First-principles data

formula	method	remark	hopping barrier along the easiest diffusion direction [eV]
single Co adatom on one pseudomorphic layer of Rh grown on Ru(0001)	r2SCAN+rVV10	not checked against measurements; the added element's arrangement is assumed	0.121
single H atom adsorbed on Cu(111)	RPBE	the same calculation in r2SCAN+rVV10 missed its lab check on barriers	0.124